First-principles data

Cr1 Nb6 (C2/m, No. 12), +1% [100] uniaxial strain, lateral dimensions fixed; SevenNet-l3i5 (machine-learned potential); elastic strain energy: 1.039 meV per atom; tension-positive uniaxial stress: 1.889 GPa
lead dioxide (PbO2) (I4_1/amd, No. 141), under biaxial strain of -1.5% in the (100) plane; r²SCAN; elastic strain energy: 4.871 meV per atom; average of the two in-plane principal stresses (tension taken as positive): -3.366 GPa
Ba1 Ca1 Cs2 Se4 Zn1 (Cm, No. 8), under biaxial strain of +2% in the (010) plane; PET-OMAD-S (machine-learned potential); elastic strain energy: 2.327 meV per atom; average of the two in-plane principal stresses (tension taken as positive): 0.510 GPa
NaScBi2O6 (R3), -1.5% biaxial strain in the (0001) plane; r2SCAN+D3(BJ); elastic strain energy: 4.403 meV per atom; average of the two in-plane principal stresses (tension taken as positive): -3.388 GPa
wurtzite InN (P63mc), +1.5% uniaxial strain along [1-100]; GFN1-xTB (tight binding); elastic strain energy: 1.020 meV per atom; tension-positive uniaxial stress: 1.258 GPa
zinc-blende MgSe (F-43m), +1.6% biaxial strain in the (001) plane; PET-OMat-S+D3(BJ) (machine-learned potential); elastic strain energy: 1.516 meV per atom; average of the two in-plane principal stresses (tension taken as positive): 0.571 GPa
Ag1 C1 N1 O1 (Cmcm, No. 63), under biaxial strain of +1.6% in the (010) plane; rVV10; elastic strain energy: 0.708 meV per atom; average of the two in-plane principal stresses (tension taken as positive): 0.449 GPa
Zn3TeS2 (I212121), +3% biaxial strain in the (001) plane, other dimensions held; MACE-MPA-0 (machine-learned potential); elastic strain energy: 13.56 meV per atom; average of the two in-plane principal stresses (tension taken as positive): 3.295 GPa
Al2 In1 N4 Sc1 (P-4m2, No. 115), under biaxial strain of -2.4% in the (100) plane; rSCAN; elastic strain energy: 16.27 meV per atom; average of the two in-plane principal stresses (tension taken as positive): -8.553 GPa
Y2Fe4Si3Ge (Amm2), +1.2% biaxial strain in the (001) plane; PET-OMat-S (machine-learned potential); elastic strain energy: 2.843 meV per atom; average of the two in-plane principal stresses (tension taken as positive): 2.528 GPa
Hf2 S1 Se5 Sn1 (P3m1, No. 156), ε_[11-20] = +2.4%, uniaxial; vdW-DF2; elastic strain energy: 4.334 meV per atom; tension-positive uniaxial stress: 2.051 GPa
magnesium aluminate spinel, under biaxial strain of -2.4% in the (111) plane; r²SCAN; elastic strain energy: 16.86 meV per atom; average of the two in-plane principal stresses (tension taken as positive): -12.03 GPa
In3AlP4 (R3m), +2.25% shear strain between [11-20] and [0001]; PBEsol; elastic strain energy: 1.159 meV per atom; shear stress: 0.685 GPa
IrPS (P213), +2.4% uniaxial strain along [001]; SevenNet-0 (machine-learned potential); elastic strain energy: 4.065 meV per atom; tension-positive uniaxial stress: 3.550 GPa
C1 Ge1 Sn6 (P3m1, No. 156), under biaxial strain of -1.2% in the (0001) plane; PET-MAD-S 1.6 (machine-learned potential); elastic strain energy: 2.028 meV per atom; average of the two in-plane principal stresses (tension taken as positive): -0.954 GPa
tetragonal rutile tin dioxide, ε_[001] = -1%, uniaxial; PBEsol; elastic strain energy: 1.219 meV per atom; tension-positive uniaxial stress: -3.088 GPa
Al2 N3 Sc1 (P-6m2, No. 187), ε_[1-100] = +0.75%, uniaxial; r²SCAN; elastic strain energy: 0.312 meV per atom; tension-positive uniaxial stress: 1.309 GPa
Pb4 S3 Se2 Sn1 (Imm2, No. 44), under biaxial strain of -2% in the (100) plane; SevenNet-l3i5 (machine-learned potential); elastic strain energy: 5.912 meV per atom; average of the two in-plane principal stresses (tension taken as positive): -1.748 GPa
Ga2 S2 Se1 (Cc, No. 9), under biaxial strain of -3% in the (001) plane; PBEsol; elastic strain energy: 9.720 meV per atom; average of the two in-plane principal stresses (tension taken as positive): -2.584 GPa
alpha-gallium oxide (R-3c, No. 167), ε_[1-100] = +4.5%, uniaxial; r²SCAN; elastic strain energy: 16.34 meV per atom; tension-positive uniaxial stress: 11.55 GPa
Mo1 S4 W1 (P-6m2, No. 187), under biaxial strain of +4.5% in the (0001) plane; rev-vdW-DF2; elastic strain energy: 58.41 meV per atom; average of the two in-plane principal stresses (tension taken as positive): 10.79 GPa
lithium peroxide (LiO) (P4_2/mnm, No. 136), under biaxial strain of -3% in the (001) plane; PET-MAD-S 1.6 (machine-learned potential); elastic strain energy: 3.156 meV per atom; average of the two in-plane principal stresses (tension taken as positive): -1.706 GPa
cadmium oxide (CdO) (I4/m, No. 87), +3.6% [100] uniaxial strain, lateral dimensions fixed; r²SCAN; elastic strain energy: 8.832 meV per atom; tension-positive uniaxial stress: 4.078 GPa
Se3 Si1 Tl2 (P-1, No. 2), under biaxial strain of -2.4% in the (001) plane; SevenNet-0 (machine-learned potential); elastic strain energy: 1.597 meV per atom; average of the two in-plane principal stresses (tension taken as positive): -0.337 GPa
La1 Pt2 Y1 (Amm2, No. 38), under biaxial strain of -0.8% in the (001) plane; MACE-MPA-0 (machine-learned potential); elastic strain energy: 1.117 meV per atom; average of the two in-plane principal stresses (tension taken as positive): -0.935 GPa
TeSe2 (C2), -3% uniaxial strain along [010], other dimensions held; rVV10 (remark: doubtful: it relaxed to a cell whose proportions differ from the given one's by over 8%); elastic strain energy: 3.576 meV per atom; tension-positive uniaxial stress: -1.324 GPa
At1 Cl3 (Cmc2_1, No. 36), shear strain of +1.8% between the [100] and [001] directions; rVV10 (remark: doubtful: it relaxed to a cell whose proportions differ from the given one's by over 8%); elastic strain energy: 0.139 meV per atom; shear stress: 0.084 GPa
As2 K3 Na2 Rb1 (P3m1, No. 156), ε_[11-20] = -1%, uniaxial; r²SCAN; elastic strain energy: 0.324 meV per atom; tension-positive uniaxial stress: -0.314 GPa
Al1 F6 Rh1 (R-3, No. 148), ε_[1-100] = -1.5%, uniaxial; MACE-MPA-0+D3(BJ) (machine-learned potential); elastic strain energy: 0.481 meV per atom; tension-positive uniaxial stress: -0.905 GPa
CrB-type YGe, under biaxial strain of +1.6% in the (001) plane; PET-OMAD-S (machine-learned potential); elastic strain energy: 5.347 meV per atom; average of the two in-plane principal stresses (tension taken as positive): 2.420 GPa
silica (SiO2) (Ibam, No. 72), -3.6% [100] uniaxial strain, lateral dimensions fixed; non-SCC DFTB (tight binding); elastic strain energy: 2.600 meV per atom; tension-positive uniaxial stress: -1.804 GPa
In1 Si1 Te3 (P-31m, No. 162), ε_[1-100] = -0.8%, uniaxial; r2SCAN+D3(BJ); elastic strain energy: 0.460 meV per atom; tension-positive uniaxial stress: -0.592 GPa